First-principles data

| Formula | Symmetry | Case | Functional | Remark | A$_{iso}$(¹⁷⁷Hf) [MHz] | Dipolar ¹⁷⁷Hf hyperfine coupling constant T (A∥ = a$_{iso}$ + 2T) [MHz] |
|---|---|---|---|---|---|---|
| monoclinic HfO$_2$ | P2$_1$/c | carbon substitutional on oxygen, charge -1, spin 1/2, on the O site with 4 Hf at a mean 2.20 Å, about C1 symmetry, nucleus: Hf with 6 O at 2.04 to 2.27 Å and 1 C at 2.27 Å, 2.27 Å from the atom with the most spin | DD-PBE0 on HSE06 geometries | this charge is never the stable one; the isotropic part lacks core polarization | 135 | 18.1 |